First-principles data

ordered Sc$_{0.8}$Al$_{0.2}$N [Immm, orthorhombic]
functional: PET-OMAD-S (machine-learned potential)
volume per atom: 10.6 Å³ per atom

A15 V$_3$Ga
functional: PET-MAD-S 1.6 (machine-learned potential)
volume per atom: 13.5 Å³ per atom